Q: What does DFT-PBEsol give for a two-dimensional structure of PtSe (platinum selenide) (with the lattice vectors of PtTe)?
A: The density of electronic states g(E) within roughly 0.2 eV on either side of the Fermi level is 0.715 states/eV per atom.

Q: What does DFT-r2SCAN give for TiMnN (space group I-4m2)?
A: The density of electronic states g(E) within roughly 0.2 eV on either side of the Fermi level is 0.478 states/eV per atom, the spin polarization ratio near the Fermi energy is -8.87 % and the largest atomic spin magnetic moment is 3.423 Bohr magnetons.

Task: estimate the DFT-r2SCAN result for the Au-Co-In compound AuCo₄In₃ (space group P-6m2) (at 2.5 GPa).
Answer: density of electronic states g(E) within roughly 0.2 eV on either side of the Fermi level 0.854 states/eV per atom, spin polarization ratio near the Fermi energy -63.91 % and largest atomic spin magnetic moment 2.107 Bohr magnetons

Task: estimate the DFT-PBEsol result for HfZrNb₂N₄ (hafnium zirconium niobium nitride) (space group Pmmm).
Answer: density of electronic states g(E) within roughly 0.2 eV on either side of the Fermi level 0.453 states/eV per atom

Task: estimate the RPBE result for nickel disilicide (space group Fm-3m) (at 3 GPa).
Answer: density of electronic states g(E) within roughly 0.2 eV on either side of the Fermi level 0.287 states/eV per atom and average vF 6.603 10⁵ m/s

Task: estimate the DFT-PBEsol result for zirconium(III) nitride (space group P6₃/mmc) (-1.5% (0001) biaxial strain).
Answer: density of electronic states g(E) within roughly 0.2 eV on either side of the Fermi level 0.276 states/eV per atom, strain energy 10.08 meV/atom and avg. in-plane stress (+ = tension) -9.003 GPa

Q: What does PBE+D3(BJ) give for the Au-In compound AuIn (space group Cmmm) (at 6 GPa)?
A: The density of electronic states g(E) within roughly 0.2 eV on either side of the Fermi level is 0.259 states/eV per atom.

Task: estimate the DFT-PBEsol result for Hf₂Nb₂TiC₅ (hafnium niobium titanium carbide) (space group I4mm) (at 6 GPa).
Answer: density of electronic states g(E) within roughly 0.2 eV on either side of the Fermi level 0.276 states/eV per atom

Q: What does DFT-PBEsol give for copper gallium ditelluride (space group R-3m) (with the lattice vectors of CuAlTe₂)?
A: The density of electronic states g(E) within roughly 0.2 eV on either side of the Fermi level is 0.571 states/eV per atom and the average vF is 7.494 10⁵ m/s.

Task: estimate the rSCAN result for the Co-Cu-Sn-Bi compound CoCuSnBi (space group P3m1).
Answer: density of electronic states g(E) within roughly 0.2 eV on either side of the Fermi level 0.588 states/eV per atom

Task: estimate the DFT-PBEsol result for the Ta-Hg compound TaHg₃ (space group Pm-3m) (remark: doubtful).
Answer: density of electronic states g(E) within roughly 0.2 eV on either side of the Fermi level 0.340 states/eV per atom and average vF 5.957 10⁵ m/s

Q: What does DFT (LDA) give for SrCu₂Sb₂ (strontium copper antimonide) (space group P4/nmm)?
A: The density of electronic states g(E) within roughly 0.2 eV on either side of the Fermi level is 0.308 states/eV per atom.

Task: estimate the DFT (LDA) result for P4Te3 (space group R-3m) (remark: doubtful).
Answer: density of electronic states g(E) within roughly 0.2 eV on either side of the Fermi level 0.155 states/eV per atom

Task: estimate the LAK result for PdTiTe₂S₂ (space group P2/m).
Answer: density of electronic states g(E) within roughly 0.2 eV on either side of the Fermi level 0.378 states/eV per atom

Task: estimate the DFT-PBE result for VReS₂Se₂ (space group P3m1).
Answer: density of electronic states g(E) within roughly 0.2 eV on either side of the Fermi level 0.806 states/eV per atom

Task: estimate the DFT-PBE result for PtNi₂Si₆ (platinum nickel silicide) (space group P-3m1) (with the lattice vectors of CoNi₂Si₆).
Answer: density of electronic states g(E) within roughly 0.2 eV on either side of the Fermi level 0.263 states/eV per atom

Task: estimate the DFT-r2SCAN result for the Ni-Ag-Sn compound Ni₃Ag₃Sn₂ (space group P4mm).
Answer: density of electronic states g(E) within roughly 0.2 eV on either side of the Fermi level 0.537 states/eV per atom

Q: What does DFT-PBEsol give for GeTiCSn (space group P3m1) (with the lattice vectors of GeSiCSn) (remark: doubtful)?
A: The density of electronic states g(E) within roughly 0.2 eV on either side of the Fermi level is 0.359 states/eV per atom.

Q: What does RPBE give for the Sc-Cu compound ScCu (space group Pm-3m) (with the lattice vectors of ScAg)?
A: The density of electronic states g(E) within roughly 0.2 eV on either side of the Fermi level is 0.854 states/eV per atom, the average vF is 4.145 10⁵ m/s and the stiffness matrix element C11 is 69.80 GPa.

Task: estimate the DFT-PBEsol result for LiCd (space group Fd-3m) (on the lattice of LiAl).
Answer: density of electronic states g(E) within roughly 0.2 eV on either side of the Fermi level 0.293 states/eV per atom and average vF 11.08 10⁵ m/s

Q: What does DFT-r2SCAN give for Hg₂SSe (space group R-3m) (remark: doubtful)?
A: The density of electronic states g(E) within roughly 0.2 eV on either side of the Fermi level is 0.398 states/eV per atom.

Q: What does DFT-r2SCAN give for TiNbCSi (space group R3m) (at 10 GPa)?
A: The density of electronic states g(E) within roughly 0.2 eV on either side of the Fermi level is 0.548 states/eV per atom and the average vF is 4.515 10⁵ m/s.

Q: What does WC give for the Pd-Hg-Pb compound PdHgPb₄ (space group I422) (uniaxial strain ∥ [001]: +2%, transverse dimensions constant)?
A: The density of electronic states g(E) within roughly 0.2 eV on either side of the Fermi level is 0.415 states/eV per atom.

Q: What does DFT-PBE give for ZrNiSi₂ (zirconium nickel silicide) (space group Pmn2₁)?
A: The density of electronic states g(E) within roughly 0.2 eV on either side of the Fermi level is 0.295 states/eV per atom.

Task: estimate the DFT-r2SCAN result for the Mn-Fe-Ni compound MnFeNi₆ (space group P4/mmm).
Answer: density of electronic states g(E) within roughly 0.2 eV on either side of the Fermi level 0.454 states/eV per atom, spin polarization ratio near the Fermi energy -38.18 % and largest atomic spin magnetic moment 3.670 Bohr magnetons

Q: What does PW91 give for CuSnO2 (space group P4mm) (-2% uniaxial strain along [100])?
A: The density of electronic states g(E) within roughly 0.2 eV on either side of the Fermi level is 0.405 states/eV per atom and the average vF is 3.544 10⁵ m/s.

Task: estimate the DFT-PBEsol result for VNb₂N₃ (vanadium niobium nitride) (space group P-6m2).
Answer: density of electronic states g(E) within roughly 0.2 eV on either side of the Fermi level 0.152 states/eV per atom

Task: estimate the DFT-PBEsol result for the Ta-W compound TaW₅ (space group Cmmm) (at 3 GPa).
Answer: density of electronic states g(E) within roughly 0.2 eV on either side of the Fermi level 0.402 states/eV per atom

Task: estimate the DFT-PBEsol result for TaNb₄N₅ (tantalum niobium nitride) (space group Amm2) (+0.8% (001) biaxial strain).
Answer: density of electronic states g(E) within roughly 0.2 eV on either side of the Fermi level 0.103 states/eV per atom, strain energy 2.829 meV/atom and avg. in-plane stress (+ = tension) 5.736 GPa

Task: estimate the r2SCAN+rVV10 result for Sr2BiTaO6 (space group P4/mmm).
Answer: density of electronic states g(E) within roughly 0.2 eV on either side of the Fermi level 0.088 states/eV per atom

Q: What does optB88-vdW give for the Fe-Co-Pt-Ni compound Fe₄CoPt₂Ni (space group Cm) (-1.5% (001) biaxial strain)?
A: The density of electronic states g(E) within roughly 0.2 eV on either side of the Fermi level is 0.876 states/eV per atom, the spin polarization ratio near the Fermi energy is -28.40 % and the largest atomic spin magnetic moment is 2.663 Bohr magnetons.

Q: What does DFT-PBEsol give for the Ir-Pt-Co-Al compound IrPtCoAl₃ (space group P4mm) (uniaxial [100] strain of -1.6%)?
A: The density of electronic states g(E) within roughly 0.2 eV on either side of the Fermi level is 0.334 states/eV per atom, the strain energy is 2.246 meV/atom and the uniaxial tensile stress (negative in compression) is -3.965 GPa.